ruthenium aluminide (Pm-3m, No. 221), rhenium dopant on a ruthenium site (Re_Ru) by DFT (r2SCAN) (remark: not checked against measurements; it's magnetic in only some functionals) -> formation energy above that of the most favorable Re site, at the Ru-rich extreme where the formation energy of a native defect falls to zero 2.37 eV, formation energy above that of the most favorable Re site, at the Al-rich extreme where the formation energy of a native defect falls to zero 0.47 eV, E_f − E_f,min for Re sites at mid-range chemical potentials 1.42 eV